First-principles data

We ran TASK on Nb_Hf near the a-HfO2/a-SiO2 interface (0.2 Å from interface 2 in a-HfO2, coordinated by 7 O) (remark: one site in one model; includes a wider rearrangement of the stack; not converged with the cell's size; the same calculation in HSE06 missed its lab check) and found that its (-1/-3) charge transition level above the VBM of amorphous HfO2 is 3.67 eV.
We ran HISS on missing O atom near the interface of amorphous HfO2 with amorphous Al2O3 (1.9 Å deep in a-HfO2, measured from interface 1) (remark: one site in one model; a metastable level in HSE06; the glass itself may hold the carrier; the defect moves or rebonds away from this site; a lower structure may be missing; the same calculation in HSE06 missed its lab check) and found that its (+2/+1) charge transition level above the VBM of amorphous HfO2 is 6.25 eV.